cubic perovskite strontium ferrate(IV), Sn atom occupying a Fe lattice site, 1 out of 7 by r2SCAN meta-GGA (remark: doubtful: two programs disagree under PBEsol) -> substitution energy -0.36 eV
CoNi4Cu (space group P4/mmm), (101) face, d_slab = 9.6 Å by DFT (PBEsol) -> net moment 0.68 μB per atom